* Ge4SPoTe2 (Fmm2), +1.6% biaxial strain in the (001) plane: r²SCAN V/N 28 Å^3/atom
* Au4Ni (I4/mmm): r²SCAN density 17.48 g/cc, average nearest-neighbor distance 2.745 Å, lattice parameter along the a axis 2.916 Å, lattice parameter c 18.92 Å, mean bond length between the Au site and its 12 nearest neighbours 2.869 Å
* Zn2HgTe3 (P1): HSE06 V/N 28 Å^3/atom
* Mg2SnSiAs4 (I-4), +2% biaxial strain in the (100) plane, other dimensions held: LDA theoretical min. direct gap 0.873 eV